Calculated properties

Q: What does r²SCAN molecular dynamics give for the recoil ejection of Cl from the surface of initially adsorbate-free Mo(110) slab with Cl added at an areal density of 10.7 nm⁻² (outermost Cl atom with 1 Cl-Mo bond to the surface, 3.488 eV recoil along the outward surface normal, 0.84 nm² cell, 0 K, single trajectory)?
A: The upward displacement of the Cl atom at 13.78 fs is 0.58 Å, the upward displacement of the Cl atom at 25.92 fs is 1.02 Å, the upward displacement of the Cl atom at 43 fs is 1.55 Å, the upward displacement of the Cl atom at 63.5 fs is 2.08 Å, the upward displacement of the Cl atom at 83.49 fs is 2.53 Å and the upward displacement of the Cl atom at 110.01 fs is 3.06 Å.